| Compound | Space group | Method | Remark | Atomic volume [Å³ per atom] |
|---|---|---|---|---|
| KNbSe3 | R-3 | MACE-MPA-0 (machine-learned potential) | doubtful | 31.6 |
| Mo2H | I41/amd | DFT (r2SCAN) | - | 11.2 |